one Sc atom on free-standing pristine monolayer 1H-TaS2 by r2SCAN+rVV10 on rev-vdW-DF2 geometries (remark: not checked against measurements; noisy, as this method makes the sheet falsely magnetic) → ΔE‡ for passage through the sheet, relative to the landing site 4.54 eV
Ag_6/ZnO(10-10) (wurtzite, bare surface), unreacted with the surface by HSE06+D3(BJ)//r2SCAN+rVV10 (remark: the same calculation in r2SCAN+rVV10 missed its lab check) → energy of the heaped or upright form less the flat-lying form -0.04 eV
gaseous SiMe(CF3), name: methyl(trifluoromethyl)silicon by ωB97M-V//ωB97X-D3(BJ) → cation relaxation energy (E_relaxed − E_neutral geometry) -0.48 eV, E(anion, optimized) − E(anion, neutral geometry) -0.17 eV
gas-phase dissociation Ru(allyl)2(CO)2 → Ru(allyl)(CO)2 + allyl by B2GP-PLYP-D3(BJ)//ωB97X-D3(BJ) (remark: not checked against measurements) → BDE at 0 K 2.69 eV
CH3C(O)CC(CH3)O* → CH3C(O)CC(CH2)O* + H* on Ir(211) by r2SCAN+rVV10//rev-vdW-DF2 (remark: not checked against measurements) → ΔrE for separately adsorbed species -0.32 eV
a-InGaZnO (In:Ga:Zn = 2:1:1), O atom (bonded to 3 In; to 4 In without the defect; 3.02 Å from the defect) at an O vacancy holding two H (charge +2; as one H on metal and a hydroxyl; the missing O was bonded to 1 In, 1 Ga and 1 Zn; nearest metals Ga at 1.8 Å, Zn at 2.1 Å, In at 2.1 Å, Ga at 3.0 Å and Zn at 3.6 Å) by r²SCAN (remark: not checked against measurements; a learned potential made the glass; includes a lasting rearrangement of the glass; without the cell's charged background, about 0.2 eV higher per unit of positive charge; with the core hole its sign may differ) → initial-state O 1s core-level binding energy shift relative to the O average in the defect-free film -0.10 eV, initial-state O 1s core-level binding energy shift relative to the same atom in the defect-free structure -0.09 eV
InGaZnO4 in the amorphous phase, In atom (bonded to 5 O and 1 H; to 6 O without the defect; 2.18 Å from the defect) at an O vacancy holding one H (charge +1; as H on metal; the missing O was bonded to 2 In and 1 Ga; nearest metals Ga at 1.8 Å, In at 2.2 Å, In at 3.0 Å, Ga at 3.7 Å and Ga at 3.7 Å) by r²SCAN (remark: such values missed their lab check, which had only other elements; a learned potential made the glass) → C_Q(¹¹⁵In) -317 MHz, EFG asymmetry parameter η 0.45
gaseous ZrClBr⁺, cation of: bromochlorozirconium by ωB97M-V//ωB97X-D3(BJ) → multiplicity of the most stable spin state 2
gas-phase ligand exchange Pt(MeCp)(CH3)3 + Al(CH3)3 → Pt(CH3)4 + Al(MeCp)(CH3)2 by r2SCAN-D4//ωB97X-D3(BJ) (remark: not checked against measurements; DFT didn't confirm the whole path) → ΔHTS (298 K, singlet, step 1 of 2, vs. separated reactants) 39.6 kJ/mol
Si0.5Ge0.5(100)-(2×1) slab with every dimer atom bonded to a single H, etch step (*Ge)GeF3 + HF(g) → *GeH + GeF4(g) (HF breaking the last Ge-Ge back bond; once the site has reacted with 2 HF), 1.22 nm² cell by transition-state theory on ωB97M-V//r2SCAN+rVV10 with a CCSD(T) cluster correction (remark: r2SCAN+rVV10 missed its lab check on barriers; a lower path may exist; one random arrangement of the alloy) → log10 of the rate of passing over the activation barrier in s⁻¹ per available site, gas reactant at 1 Torr, 25 °C -32.1, log10 of the rate of passing over the activation barrier in s⁻¹ per available site, gas reactant at 1 Torr, 250 °C -17.2, log10 of the rate of passing over the activation barrier in s⁻¹ per available site, gas reactant at 1 Torr, 600 °C -9.2, log10 of the unimolecular rate constant in s⁻¹ at 25 °C, adsorbed state to transition state -27.8, log10 of the unimolecular rate constant in s⁻¹ at 250 °C, adsorbed state to transition state -10.7, log10 of the unimolecular rate constant in s⁻¹ at 600 °C, adsorbed state to transition state -1.6
gas-phase reaction SiMe(OMe)3 + H2O → Si(OH)(OMe)3 + CH4 by PBE0-D3(BJ) (remark: not checked against measurements; the barrier from the reactants' complex may be much higher) → single-step enthalpy barrier at 298 K from separated reactants 156.7 kJ/mol, entropy of activation at 298 K and 1 bar (elementary step, from separated reactants) -181 J/(mol K)
a-InGaZnO (In:Ga:Zn = 5:1:3), In atom (neighbours O at 2.13, 2.18, 2.19, 2.20 and 2.60 Å; nearest metal Zn at 3.06 Å; 2.04 Å from the defect) with the most spin in its sphere at an O vacancy holding one H (charge 0; as H on metal; the missing O was bonded to 2 In, 1 Ga and 1 Zn; nearest metals In at 2.0 Å, In at 2.0 Å, In at 2.6 Å, In at 3.3 Å and Ga at 3.5 Å) by LAK on r2SCAN geometries (remark: a learned potential made the glass; the structure isn't a minimum in HSE06; it may ionize in a larger cell; this form is never the stable one in HSE06) → atomic s spin population ρs in the PAW sphere 0.098 electrons, spin-up minus spin-down p occupancy of the atom's PAW sphere 0.050 electrons, d-projected spin population within the atomic PAW sphere 0.005 electrons
the gas-phase reaction Al(CH3CH(CH2)CH3)2(CH3) → Al(CH3CH(CH2)CH3)(CH3) + CH3CH(CH2)CH3 by a collision-limit estimate on ωB97M-V//PBE0-D3(BJ) with Lindemann falloff (remark: not checked against measurements) → log10(k_max / s⁻¹) at 300 °C in 100 Pa N2, with k_max an upper bound on the rate constant -10.7
Al3Ru2 (I4/mmm), off-center N on Al's site, the 4e Al site by r²SCAN (remark: not checked against measurements) → formation energy relative to the most stable N site in the extreme Ru-rich limit, where a native defect has zero formation energy 0.95 eV, formation energy relative to the most stable N site in the extreme Al-rich limit, where a native defect has zero formation energy 2.37 eV, formation energy relative to the most stable N site, at the midpoint of the chemical potential range 1.66 eV
a-InGaZnO (In:Ga:Zn = 4:2:3), O atom (bonded to 2 In, 1 Ga and 1 Zn at 1.90 to 2.53 Å), defect-free, quenched sample 3 by r2SCAN with semicore states (remark: such values missed their lab check; a learned potential made the glass) → ¹⁷O QCC (C_Q) 3.19 MHz
otherwise H-terminated Ge(001)-2×1 with −3.0% in-plane strain, reaction Cl* + H* → HCl(g) (recombinative desorption; both atoms leave one Ge atom) with both atoms from the first of two neighbouring top atoms that aren't dimerised (GeH-Cl and GeH-H), 2.41 nm² cell by r2SCAN+rVV10 → ZPVE correction to the activation barrier -0.10 eV, ZPE(separated products) − ZPE(initial state) -0.06 eV